DFT results

BaSrNi2O6 (Fm-3m) by PET-OMat-S (machine-learned potential) (remark: doubtful: the cell and its end members may not have kept one structure) → energy of mixing from SrNiO3 and BaNiO3 in the Pm-3m structure 11.02 meV/atom